Calculated properties

- 3rd TS for Ga-O cleavage with HF2⁻(aq) as the etching species and the GaCl2(H2O)-OGa(OH)2(H2O) cluster standing in for Ga2O3, 3 further explicit waters, etchant at 1 mol/L, a path on which the metal first binds the new group; at this point: Ga-O breaks: ωB97M-V/SMD//B3LYP-D4 Ga-O Wiberg bond order (bond to the leaving group) 0.12, partial charge on the central Ga from IAO population analysis 1.07 e, partial charge on the leaving oxygen from intrinsic atomic orbital analysis -0.84 e